Calculated properties

TiNi5 (F-43m), neutral Ni vacancy (6-fold site), 24-atom cell, Ni-rich / DFT (r2SCAN) / defect formation energy: 1.42 eV
rhombohedral magnesium zinc oxide (Mg3Zn2O5) (R-3m), neutral interstitial lithium (Li_i), 40-atom cell, from the pure elements / MACE-MPA-0 (machine-learned potential) / defect formation energy: 1.93 eV
CoAs2 (P-1), neutral As vacancy (site 2 of 2), 36-atom cell, Co-rich / SevenNet-l3i5 (machine-learned potential) / defect formation energy: 1.66 eV
WTiC2 (R-3m), neutral W vacancy, 28-atom cell, from the pure elements / SevenNet-0 (machine-learned potential) / defect formation energy: 3.03 eV
CuAu-ordered InAlAs2 (P-4m2), neutral interstitial lithium (Li_i), 32-atom cell, from the pure elements / SevenNet-0 (machine-learned potential) / defect formation energy: -0.49 eV
CdI2-type HfS2, neutral interstitial lithium (Li_i), under -1% of biaxial strain in the (0001) plane, 27-atom cell, Hf-rich / MACE-MPA-0+D3(BJ) (machine-learned potential) / defect formation energy: -2.09 eV
YNi5 (P6/mmm), neutral Ni vacancy (8-fold site), 36-atom cell, Ni-rich / DFT (r2SCAN) (remark: doubtful: it includes the strain energy of another functional's geometry) / defect formation energy: 1.95 eV
rhombohedral rhodium fluoride (RhF3) (R-3c), neutral rhodium-site vacancy (V_Rh), 32-atom cell, Rh-rich / MACE-MPA-0 (machine-learned potential) / defect formation energy: 3.27 eV